Computed values

monoclinic Mg2ScYLi2Si3 (Pm, no. 6) by GGA-PBE → ΔEf -0.43 eV per atom
MgBeSi (P63/mmc) by r²SCAN → ΔEf 0.01 eV per atom
monoclinic MnCoNa2O4 (P2/m, no. 10) by r²SCAN → ΔEf -1.78 eV per atom
orthorhombic BiAgOS (Pmn21, no. 31) by HSE06 → ΔEf -0.61 eV per atom
AcCrS3 (Pnma) by r²SCAN → ΔEf -1.81 eV per atom
tetragonal CoBa2F6 (I4/mmm, no. 139) by r2SCAN+U → ΔEf -3.59 eV per atom
orthorhombic CdTl2F4 (Pbam, no. 55) by r²SCAN → ΔEf -2.14 eV per atom
orthorhombic LiCs2As (Cmcm, no. 63) by r²SCAN → ΔEf -0.57 eV per atom
LiCu2SbS4 (P-42m) by HSE06 → ΔEf -0.52 eV per atom
hexagonal Sn3Ir3Sc2 (P63/mcm, no. 193) by GGA-PBE → ΔEf -0.55 eV per atom
RbCoO2 (Pna21) by r2SCAN+U → ΔEf -1.39 eV per atom
magnesite (magnesium carbonate) by r²SCAN → ΔEf -2.22 eV per atom; vs lab value: formation enthalpy = -1095.8 kJ/mol (298 K)
NaSnAs (P63mc) by GGA-PBE → ΔEf -0.30 eV per atom
orthorhombic yttrium orthoborate (C2221, no. 20) by r²SCAN → ΔEf -3.23 eV per atom
CsPrTe2 (P63/mmc) by GGA-PBE → ΔEf -1.42 eV per atom
hexagonal NiCo4Y (P6/mmm, no. 191) by r²SCAN → ΔEf -0.10 eV per atom
LiSmS2 (P63mc) by vdW-DF-cx → ΔEf -1.87 eV per atom
rhombohedral RhAu2CuO4 (R-3m, no. 166) by r²SCAN → ΔEf -0.52 eV per atom
orthorhombic WBaO3Br2 (Imm2, no. 44) by r2SCAN+rVV10 → ΔEf -2.24 eV per atom
ThRhGe (P63/mmc) by r²SCAN → ΔEf -0.98 eV per atom
orthorhombic Ga2InLa2 (Pmmm, no. 47) by r²SCAN → ΔEf -0.72 eV per atom
monoclinic TaCsB2O6 (Cc, no. 9) by r2SCAN+rVV10 → ΔEf -2.82 eV per atom
tetragonal MoNbSr2O6 (I4/m, no. 87) by r²SCAN → ΔEf -2.92 eV per atom
hexagonal GaBaSiH (P63mc, no. 186) by r²SCAN → ΔEf -0.49 eV per atom